Simulation summary

We ran PBEsol on TiSi3O8 (No. 166) (50% unlike-species pairs, R-3m ordering) and found that its energy measured from that of the R3m ordering with an unlike-pair fraction of 50% is 0.256 meV atom⁻¹.